Calculated properties

Si1 Te1 (Cmc2₁), substitutional Sn on the Si site (Sn(Si)), 1 in every 24 substituted / r²SCAN+D3(BJ) / lattice constant a: 3.854 Å / lattice constant b: 14.73 Å / lattice constant c: 4.087 Å / mean distance from the doped site to its 4 nearest neighbours: 2.672 Å / change in volume per atom: 1.337 %
H4 I2 Mg1 O2 (C2/m) / HSE06 / lattice constant a: 10.08 Å / lattice constant b: 9.087 Å / lattice constant c: 4.260 Å
Al1 Ga1 N1 P1 (Pmc2₁) / r²SCAN / lattice constant a: 3.512 Å / lattice constant b: 6.048 Å / lattice constant c: 5.687 Å
Ca2 Ir3 Rh1 Sn4 (C222), substitutional As on the Sn site (As(Sn)) (site 2 of 3), 1 in every 12 substituted / r²SCAN / lattice constant a: 6.275 Å / lattice constant b: 6.266 Å / lattice constant c: 10.78 Å / mean distance from the doped site to its 4 nearest neighbours: 2.476 Å / change in volume per atom: -1.140 %
Bi2MoO6 (P42/mnm), Ti substituting for Bi, 1 in 8 / r²SCAN / lattice constant a: 4.974 Å / lattice constant c: 10.20 Å / mean distance from the doped site to its 6 nearest neighbours: 2.033 Å / change in volume per atom: -3.094 %
In1 Sn1 Zr1 (Cmcm) / r²SCAN / lattice constant a: 4.170 Å / lattice constant b: 15.57 Å / lattice constant c: 4.197 Å
C1 N2 Zn1 (I-42d), substitutional Cd on the Zn site (Cd(Zn)), 1 in every 12 substituted / HSE06 / lattice constant a: 9.025 Å / lattice constant c: 5.382 Å / mean distance from the doped site to its 4 nearest neighbours: 2.214 Å / change in volume per atom: 1.979 %
FePt2Ni (P4/mmm), Cd substituting for Ni, 1 in 8 / r²SCAN / lattice constant a: 3.884 Å / lattice constant c: 3.658 Å / mean distance from the doped site to its 12 nearest neighbours: 2.768 Å / change in volume per atom: 1.928 %
zinc-blende AlP (F-43m) / HSE06 / lattice constant a: 5.476 Å [measured: a = 5.46 Å (300 K)]
YRu2Ga2B (P4/mmm), Au substituting for Ru, 1 in 8 / r²SCAN / lattice constant a: 4.152 Å / lattice constant c: 5.502 Å / mean distance from the doped site to its 2 nearest neighbours: 2.147 Å / change in volume per atom: 1.395 %
Au1 Mg4 Pd1 Pt2 (R-3m) / r²SCAN / lattice constant a: 4.490 Å / lattice constant c: 22.00 Å
Ag3 F7 Pt1 (Cm) / GGA-PBEsol / lattice constant a: 8.628 Å / lattice constant b: 7.256 Å / lattice constant c: 5.976 Å
Ca2 Ga2 Sr1 (P4/mbm), substitutional La on the Sr site (La(Sr)), 1 in every 6 substituted / r²SCAN / lattice constant a: 8.269 Å / lattice constant c: 4.368 Å / mean distance from the doped site to its 4 nearest neighbours: 3.258 Å / change in volume per atom: -0.730 %
beta-cristobalite SiO₂ (I-42d), substitutional Re on the Si site (Re(Si)), 1 in every 16 substituted / HSE06 / lattice constant a: 5.108 Å / lattice constant c: 7.190 Å / mean distance from the doped site to its 4 nearest neighbours: 1.869 Å / change in volume per atom: 1.712 %
FeSi2 (P4/mmm), Ga substituting for Si, 1 in 16 / GGA-PBEsol / lattice constant a: 2.681 Å / lattice constant c: 5.138 Å / mean distance from the doped site to its 5 nearest neighbours: 2.438 Å / change in volume per atom: 1.014 %
ordered Ga₀.₅Al₀.₅N (Cm) / r²SCAN / lattice constant a: 11.55 Å / lattice constant b: 3.147 Å / lattice constant c: 5.445 Å / density: 4.746 g/cm³ / mean distance to the nearest neighbour: 1.902 Å / β of the conventional cell: 118.1 °
N3 Nb1 Ta2 (P-6), substitutional Hf on the Ta site (Hf(Ta)) (3-fold site), 1 in every 12 substituted / r²SCAN / lattice constant a: 5.221 Å / lattice constant c: 2.919 Å / mean distance from the doped site to its 3 nearest neighbours: 2.080 Å / change in volume per atom: 0.353 %
In2GeSTe2 (I4mm) / r²SCAN / lattice constant a: 4.247 Å / lattice constant c: 17.87 Å / density: 6.072 g/cm³ / mean distance to the nearest neighbour: 2.791 Å / shortest distance between two atoms: 2.503 Å
Nb2 Ta5, (101) surface slab, slab thickness ca. 10 Å, Miller indices {710} referred to the underlying cubic lattice / GGA-PBEsol / lattice constant a: 3.276 Å / lattice constant b: 23.20 Å / mean distance to the nearest neighbour: 2.746 Å / height between the outermost atoms: 8.849 Å
Fe2 O3 (R-3c) / GGA-PBEsol / lattice constant a: 4.711 Å / lattice constant c: 13.21 Å / density: 6.265 g/cm³ / mean distance to the nearest neighbour: 1.871 Å / shortest distance between two atoms: 1.871 Å [measured: Fe2 O3 (rhombohedral, R-3c): density 5.2749 g/cm³ (300 K)]
Ag3 Rb1 Se2 (P-3m1), substitutional As on the Se site (As(Se)), 1 in every 12 substituted / r²SCAN / lattice constant a: 5.827 Å / lattice constant c: 6.381 Å / mean distance from the doped site to its 3 nearest neighbours: 2.504 Å / change in volume per atom: -0.317 %
Cu9 Ga5 Y3 Zn1 (R32), middle impurity pair / r²SCAN / lattice constant a: 9.061 Å / lattice constant c: 23.68 Å / shortest distance between the two Zn atoms: 3.945 Å
Ge1 Hf1 O4 (I4₁/amd) / r²SCAN / lattice constant a: 6.671 Å / lattice constant c: 6.258 Å
1T-TiSe₂, substitutional Sc on the Ti site (Sc(Ti)), 1 in every 9 substituted / rev-vdW-DF2 / lattice constant a: 3.555 Å / lattice constant c: 5.949 Å / mean distance from the doped site to its 6 nearest neighbours: 2.649 Å / change in volume per atom: 1.272 %